formula; space group; case; method; remark; formation energy [eV]
ZnPd6W; P4/mmm; neutral vacant Pd site (next to 8 Pd, 2 W and 2 Zn), relative to the pure elements, supercell of 32 atoms; OFR2; doubtful: it includes the strain energy of another functional's geometry; 2.02
cobalt phosphosulphide (CoPS); Pmn2_1; neutral Co antisite on the S site, relative to the pure elements, supercell of 24 atoms; AM05; doubtful: it includes the strain energy of another functional's geometry; 3.54
ZnPd2CoSc4; R-3m; neutral O at an interstitial site, relative to the pure elements, supercell of 32 atoms; r²SCAN+rVV10; -; -3.90
lithium cobalt(II) phosphate (LiCoPO4); C2/c; neutral Co antisite on the Li site, relative to the pure elements, supercell of 42 atoms; r²SCAN+rVV10; -; 4.05
Mo3WSe7Te; Pm; neutral vacant Mo site (next to 6 Se), relative to the pure elements, supercell of 24 atoms; LDA; doubtful: it includes the strain energy of another functional's geometry; 5.09
ordered Sn0.0625Ge0.0625Si0.875; I-4m2; neutral vacant Si site (next to 1 Ge and 3 Si), relative to the pure elements, supercell of 32 atoms; LDA; doubtful: it includes the strain energy of another functional's geometry; 3.33
Mo3W2S9Se; -; neutral Se antisite on the S site (site 1 of 9) in a sheet, relative to the pure elements, supercell of 30 atoms; HSE06; -; 0.33
La3ZrO; Pm-3m; neutral Zr vacancy, 40-atom cell, from the pure elements; MACE-MPA-0 (machine-learned potential); -; 0.58
Sc4As3Se; Cmmm; neutral Se vacancy, 32-atom cell, from the pure elements; HSE06; doubtful: it includes the strain energy of another functional's geometry; 4.36
La2CaSe4; P2/m; neutral vacant La site (site 2 of 2), relative to the pure elements, supercell of 28 atoms; PBEsol; -; 8.30
Cu2YMg4; R-3m; neutral vacant Y site, relative to the pure elements, supercell of 28 atoms; r2SCAN; doubtful; 1.85
CaCs4F5; I4/m; neutral vacant Cs site, relative to the pure elements, supercell of 30 atoms; r2SCAN; -; 0.39
NbTaLi2O6; Pmm2; neutral Nb antisite on the Ta site, relative to the pure elements, supercell of 40 atoms; rSCAN; doubtful: it includes the strain energy of another functional's geometry; 1.34
CuNiCo4; R3; neutral vacant Cu site, relative to the pure elements, supercell of 24 atoms; SevenNet-l3i5 (machine-learned potential); -; 1.00
Al2Pd2Ti3; R-3m; neutral vacant Ti site (next to 6 Al, 6 Pd and 2 Ti), relative to the pure elements, supercell of 28 atoms; PBEsol; -; 1.20
Pt3SnS4Se4; P3m1; neutral vacant Sn site, relative to the pure elements, supercell of 48 atoms; r²SCAN+D3(BJ); -; 5.80
Sc2As; P-62m; neutral C at an interstitial site, supercell of 27 atoms, under scandium-rich conditions; PBEsol; -; 0.46
PtVNb6; I4/mmm; neutral Nb antisite on the Pt site, relative to the pure elements, supercell of 32 atoms; SevenNet-l3i5 (machine-learned potential); -; 1.48
Ti4TaC4; I4/m; neutral H interstitial, 36-atom cell, from the pure elements; r2SCAN; -; -0.61
AlGa3Zn3; R-3; neutral Zn antisite on the Ga site, relative to the pure elements, supercell of 28 atoms; optPBE-vdW; doubtful: it includes the strain energy of another functional's geometry; -0.06
Al2Ni3PdHf2; P-4m2; neutral Al antisite on the Hf site, relative to the pure elements, supercell of 32 atoms; PBEsol; -; 0.36
AuLi2Ge; F-43m; neutral vacant Au site, relative to the pure elements, supercell of 32 atoms; PBEsol; -; 1.86
Zn2AuTi; Fm-3m; neutral vacant Zn site, relative to the pure elements, supercell of 32 atoms; PBEsol; -; 0.63
Ga2Pd9Ta; P4/mmm; neutral Pd antisite on the Ga site, relative to the pure elements, supercell of 48 atoms; PET-OMAD-S (machine-learned potential); -; 2.05